Computed values

Task: estimate the r2SCAN result for an O atom (bonded to 2 In and 1 Ga; 3.87 Å from the defect) at an O vacancy (charge +2; the missing O was bonded to 1 In and 2 Ga; nearest metals Ga at 1.9 Å, Ga at 2.0 Å, In at 2.6 Å, In at 3.0 Å and Zn at 3.5 Å) in amorphous InGaZnO4 of low density (5.24 g/cm³) (remark: such values missed their lab check; a learned potential made the glass).
Answer: nuclear quadrupole coupling constant C_Q of ¹⁷O 4.04 MHz and electric-field-gradient (EFG) asymmetry η 0.64